crystal, system, method, remark, quadrupole coupling C_Q of ⁶⁷Zn [MHz], field-gradient asymmetry η
a-InGaZnO (In:Ga:Zn = 1:3:6), "Zn atom (bonded to 4 O; 3.79 Å from the defect) at an O vacancy holding one H (charge -1; as H on metal; the missing O was bonded to 1 In, 1 Ga and 2 Zn; nearest metals Zn at 1.9 Å, Zn at 2.0 Å, Ga at 2.0 Å, In at 2.2 Å and Zn at 2.8 Å)", DFT-r2SCAN, "such values missed their lab check; a learned potential made the glass; it may ionize in a larger cell; metals trap two of the electrons, and in HSE06 such forms are almost never as stable as charge +1", 26.6, 0.81